Computed values

lead cadmium sulfide Pb3Cd2S5 [No. 160]; LAK (remark: doubtful: it includes the strain energy of another functional's geometry); formation energy per atom: -0.80 eV atom⁻¹
InGa2N2Sb [No. 156]; rev-vdW-DF2; density of states within about 0.2 eV of the Fermi energy: 0.197 states/eV per atom; stiffness matrix element C11: 120.7 GPa; stiffness matrix element C12: 67.56 GPa; stiffness matrix element C13: 13.84 GPa; stiffness matrix element C33: 39.12 GPa; stiffness matrix element C44: -2.75 GPa